Calculated properties

Ru(0001) with adsorbed NO and no other surface species or termination layer, coverage 0.99 per nm², intact
functional: rev-vdW-DF2
remark: the same calculation in r2SCAN+rVV10 missed its lab check
adsorption energy (negative if bound): -2.86 eV

GaMe3 adsorbed on hydroxylated bixbyite In2O3(111), with 3.4 bridging OH per nm², coverage 0.56 per nm², intact
functional: rev-vdW-DF2//r2SCAN+rVV10
remark: not checked against measurements; at best metastable, as a reacted form is lower in r2SCAN+rVV10
adsorption energy (negative if bound): -1.14 eV

octafluorocyclobutane adsorbed on bare TiN(100), coverage 0.86 per nm², intact
functional: r2SCAN+rVV10
remark: this method missed its lab check; at best metastable, as a reacted form is lower in r2SCAN+rVV10
adsorption energy (negative if bound): -0.51 eV

W(NtBu)2(NMe2)2 adsorbed on chlorinated monoclinic HfO2(-111), with 2.3 terminal Cl and 6.9 bridging Cl per nm², coverage 0.57 per nm², intact
functional: ωB97M-V//r2SCAN+rVV10
remark: not checked against measurements
adsorption energy (negative if bound): -0.97 eV

Cu(111) with adsorbed C<sub>2</sub>F<sub>4</sub> and no other surface species or termination layer, coverage 1.14 per nm², intact
functional: rev-vdW-DF2
remark: the same calculation in r2SCAN+rVV10 missed its lab check
adsorption energy (negative if bound): -0.26 eV

pyridine adsorbed on bare α-Al2O3(0001), coverage 0.73 per nm², intact
functional: ωB97M-V//r2SCAN+rVV10
adsorption energy (negative if bound): -2.03 eV

SiH(NMe2)3 adsorbed on α-quartz SiO2(0001) with 9.7 geminal silanols per nm², coverage 0.70 per nm², intact
functional: r2SCAN+rVV10
remark: this method missed its lab check
adsorption energy (negative if bound): -0.80 eV

BCl<sub>3</sub> on a Ge(100)-(2×1) slab whose dimers each hold one OH and one H, with all OH on the same side of the row, coverage 0.78 per nm², intact
functional: rev-vdW-DF2//r2SCAN+rVV10
remark: not checked against measurements; at best metastable, as a reacted form is lower in r2SCAN+rVV10
adsorption energy (negative if bound): -1.36 eV

SiPh(OMe)3 adsorbed on 4H-SiC(0001), with one OH on each top Si atom, coverage 0.56 per nm², intact
functional: RPBE-D3//r2SCAN+rVV10
remark: not checked against measurements; an idealized termination
adsorption energy (negative if bound): -0.80 eV

atomic F adsorbed on Si(111), with one CH3 on each top Si atom, coverage 0.87 per nm²
functional: r2SCAN+rVV10
remark: not checked against measurements; a bond of the surface opens
adsorption energy (negative if bound): -2.96 eV
adsorption energy (against half a free F2 molecule): -2.10 eV

acetic acid adsorbed on bare rutile TiO2(110), coverage 0.87 per nm², intact
functional: rev-vdW-DF2//r2SCAN+rVV10
remark: depends on the slab's thickness; at best metastable, as a reacted form is lower in r2SCAN+rVV10
adsorption energy (negative if bound): -1.36 eV

HCl adsorbed on Si-terminated CoSi2(111) precovered with 2.0 Co(Cp) per nm², 1.49 nm² cell
functional: RPBE//rev-vdW-DF2
remark: the same calculation in rev-vdW-DF2 missed its lab check on clean surfaces
adsorption energy (negative if bound): -0.10 eV